DFT results

Compound, Space group, Case, Functional, Remark, Computed Eg [eV]
In₃Al₃PSb₅, P3m1, in the unit cell of In₃Al₃PAs₅, WC, -, 0.0
CaSb₂SnO₆, R3, shear strain of +0.75% between the [1-100] and [0001] directions, HSE06, "doubtful: the k-points may have missed a band edge, or a crossing of bands", 4.3
In₄PN₂Sb, Pm, -, SCAN, -, 0.0
Ba₆HfO₈, Fm-3m, -, HSE06, -, 3.8